Compound	Case	Method	Remark	Result
amorphous oxide with a metal composition of In:Ga:Zn = 2:3:1	Ga atom (neighbours O at 1.81, 1.84, 1.87 and 1.89 Å; nearest metal Ga at 2.92 Å; 2.33 Å from the defect) at an O vacancy (charge +2; the missing O was bonded to 1 In, 2 Ga and 1 Zn; nearest metals Zn at 2.2 Å, Ga at 2.3 Å, Ga at 2.3 Å, In at 2.5 Å and Ga at 3.3 Å)	HSE06 on r²SCAN geometries	such values missed their lab check; a learned potential made the glass; includes a lasting rearrangement of the glass	⁷¹Ga quadrupole coupling constant (C_Q) -16.3 MHz; EFG asymmetry parameter η 0.60
amorphous Ga-Zn-O with Ga:Zn = 5:1	Ga atom (bonded to 4 O; 2.66 Å from the defect) (the higher in coupling of 2 such) at an O vacancy with two H 2.7 and 4.2 Å away (charge +2; as one H on metal and a hydroxyl; the missing O was bonded to 3 Ga; the metals nearest to the vacant site are Ga at 2.0 Å, Ga at 2.1 Å, Ga at 2.4 Å, Ga at 2.8 Å and Ga at 3.4 Å)	r²SCAN	such values missed their lab check; a learned potential made the glass	⁷¹Ga quadrupole coupling constant (C_Q) 34.3 MHz; EFG asymmetry parameter η 0.51
amorphous Ga-Zn-O with Ga:Zn = 1:2	Ga atom (bonded to 4 O; to 5 O without the defect; 2.24 Å from the defect) at an O vacancy (charge +2; the missing O was bonded to 2 Ga and 2 Zn; nearest metals Zn at 2.1 Å, Ga at 2.2 Å, Ga at 2.5 Å, Zn at 2.6 Å and Zn at 3.1 Å)	HSE06 on r²SCAN geometries	such values missed their lab check; a learned potential made the glass; includes a lasting rearrangement of the glass	⁷¹Ga quadrupole coupling constant (C_Q) 22.6 MHz
amorphous Ga2O3	Ga atom (bonded to 5 O; to 4 O without the defect; 3.72 Å from the defect) at an O vacancy holding one H (charge +1; as H on metal; the missing O was bonded to 3 Ga; nearest metals Ga at 1.7 Å, Ga at 2.1 Å, Ga at 2.3 Å, Ga at 3.3 Å and Ga at 3.3 Å)	LAK on r²SCAN geometries	such values missed their lab check; a learned potential made the glass	⁷¹Ga quadrupole coupling constant (C_Q) -18.1 MHz
amorphous oxide with a metal composition of In:Ga:Zn = 1:3:2	Ga atom (bonded to 4 O; 3.69 Å from the defect) at an O vacancy with one H 3.8 Å away (charge -1; as H on metal; the missing O was bonded to 3 Ga; the metals nearest to the vacant site are Ga at 1.4 Å, In at 2.1 Å, Zn at 2.4 Å, Ga at 3.3 Å and Ga at 3.4 Å)	r²SCAN	such values missed their lab check; a learned potential made the glass; metals trap two of the electrons, and in HSE06 such forms are almost never as stable as charge +1; the sign means little, as η is near 1	⁷¹Ga quadrupole coupling constant (C_Q) -9.8 MHz; EFG asymmetry parameter η 0.92
amorphous In-Ga-O with In:Ga = 1:2	Ga atom (bonded to 5 O; 3.44 Å from the defect) at interstitial H (charge -1; as H on metal; nearest metals Ga at 1.7 Å, Ga at 1.9 Å, In at 3.3 Å, Ga at 3.4 Å and Ga at 3.4 Å)	LAK on r²SCAN geometries	such values missed their lab check; a learned potential made the glass; usually not the lowest form at this charge	⁷¹Ga quadrupole coupling constant (C_Q) -15.7 MHz
amorphous Ga-Zn-O with Ga:Zn = 2:1	Ga atom (bonded to 5 O at 1.85 to 1.97 Å), defect-free, quenched sample 8	HSE06 on r²SCAN geometries	such values missed their lab check; a learned potential made the glass	⁷¹Ga quadrupole coupling constant (C_Q) -12.0 MHz
amorphous In-Ga-O with In:Ga = 1:5	Ga atom (bonded to 5 O at 1.87 to 2.08 Å), defect-free, quenched sample 8	r²SCAN	such values missed their lab check; a learned potential made the glass	⁷¹Ga quadrupole coupling constant (C_Q) -8.0 MHz; EFG asymmetry parameter η 0.24